Calculated properties

Compound	Space group	System	Functional	Remark	Result
RuNi3Si8	Fmmm	Ga substituting for Si, 1 in 16	HSE	-	density of states within about 0.4 eV of the Fermi level 0.186 states/eV per atom
(10-10)-oriented Ti3Ir2NiGa3 surface	P-62m, No. 189	12.3 Å thick film	r²SCAN	-	mean distance to the nearest neighbour 2.525 Å; distance between the film's outermost nuclei 10.45 Å; shortest distance between two atoms 2.420 Å
Ti2CrCN2	Immm	-	MS-B86bl	-	net magnetic moment 0.4 μB per atom
(10-10)-oriented Y3Pd2Ga3Ge surface	P-62m, No. 189	19.1 Å thick film	DFT-LDA	-	density of states within about 0.2 eV of the Fermi level 0.462 states/eV per atom
BaAu2In	R-3m, No. 166	La_Ba center, 1 of 8 replaced	optB88-vdW	-	density of states within about 0.4 eV of the Fermi level 0.585 states/eV per atom
LiSr2SiO4F	P2_1/m, No. 11	Sn_Si center, 1 of 4 replaced	r²SCANh	-	calculated widest gap near the Fermi level 4.809 eV; calculated gap between filled and empty levels 4.809 eV
MoO2Cl2 (molybdenum(VI) dichloride dioxide)	-	F_O center (site 2 of 2) in a sheet, 1 of 8 replaced	r²SCAN	doubtful	calculated widest gap near the Fermi level 1.472 eV
rock-salt TiN	Fm-3m	Ga substituting for Ti, 1 in 16	LAK	-	density of states within about 0.4 eV of the Fermi level 0.373 states/eV per atom
(1 0 0)-oriented LaIr2SnSb surface	P4/nmm, No. 129	8.8 Å thick film	r²SCAN+SOC	-	surface energy 1.0 J/m²
Zr2MoSi6	C222, No. 21	-	rMS-RPBEl	-	density of states within about 0.4 eV of the Fermi level 0.279 states/eV per atom
monoclinic barium carbonate	-	neutral Cu_i center, 40-atom simulation cell, with respect to the elemental phases	r²SCAN	-	formation energy 4.3 eV
Ra2ZnBi2	Ibam, No. 72	-	GGA-PBEsol	doubtful: the gap is so narrow that the bands may be inverted	hole mass (harmonic mean over directions) 0.327 m_e
MnCr2SnO6	R3, No. 146	-	WC	-	calculated widest gap near the Fermi level 0.860 eV; calculated gap between filled and empty levels 0.860 eV
(1 0 0)-oriented Zr2TaSi2 surface	P4/mbm, No. 127	10.2 Å thick film	r²SCAN	-	mean distance to the nearest neighbour 2.594 Å; distance between the film's outermost nuclei 9.016 Å; shortest distance between two atoms 2.438 Å
Pd12In3Sn	P4/mmm, No. 123	Zn_In center (site 1 of 2), 1 of 6 replaced	GGA-PBEsol	-	substitution energy 0.7 eV
Y3C2	P-3m1, No. 164	-	SG4	doubtful: it includes the strain energy of another functional's geometry	formation energy -0.3 eV per atom
Ca2IrRh3	R-3m, No. 166	Mn_Ir center, 1 of 4 replaced	PBEsol+SOC	-	density of states within about 0.4 eV of the Fermi level 0.952 states/eV per atom; net spin moment of the cell 4.571 μB; largest spin moment on one atom 3.567 μB; largest orbital moment on one atom, in size 0.021 μB
(1 0 0)-oriented Hf2Ni2GaBi surface	I-42d, No. 122	8.5 Å thick film	GGA-PBEsol	-	surface energy 1.9 J/m²
RbInSeS	P2/m, No. 10	-	HSE	-	calculated band gap 2.2 eV
YF3 (yttrium fluoride)	P-3c1, No. 165	(0001) slab, 10.4 Å thick film	HSE	-	calculated smallest direct gap 9.281 eV
InAuNiSn	P3m1, No. 156	neutral In_Ni center (next to 2 Au, 3 In and 3 Sn), 36 atoms/cell	HSE	-	density of states within about 0.4 eV of the Fermi level 0.348 states/eV per atom
(1 1 0)-oriented W2MoCo3 surface	Pmm2, No. 25	8.5 Å thick film	PET-OMat-S (machine-learned potential)	-	surface energy 2.5 J/m²
WSe2 (tungsten diselenide)	P-6m2, No. 187	neutral V_W center (site 1 of 3), supercell of 36 atoms, under selenium-rich conditions	r²SCAN	doubtful: it includes the strain energy of another functional's geometry	formation energy 3.1 eV
wolframite-type NiMoO4	P2/c	P substituting for Ni, 1 in 4	GGA-PBEsol	not the ground state	net spin moment of the cell 5 μB; largest spin moment on one atom 1.263 μB
FrLi2As	Pmmn, No. 59	-	TM	-	mean electron effective mass 0.17 electron masses
LaPdZnGa2	I-4m2, No. 119	-	r²SCAN	-	volume 20 Å³ per atom
SbInO3	R3c, No. 161	-	r²SCAN	-	formation energy -1.6 eV per atom
CaMgNbN3	C2	-	GGA-PBEsol	-	mean electronic relative permittivity 6.866; long-wavelength refractive index (mean over directions) 2.620
Co3Ga2	P4/mmm	-	r²SCAN	doubtful; without LO-TO splitting	highest zone-center phonon frequency 258 cm⁻¹
Sc2Te3 (scandium(III) telluride)	C2/m, No. 12	(0 1 0) slab, 6.1 Å thick film	PET-MAD-S 1.6 (machine-learned potential)	-	surface energy 0.4 J/m²
(1 0 0)-oriented MgZn2S2Te surface	Imm2, No. 44	8.0 Å thick film	DFT-LDA	-	ionization potential 5.5 eV
Ti4CrC2N3	R3m, No. 160	-	r²SCAN	-	lattice constant a 3.018 Å; lattice constant c 36.60 Å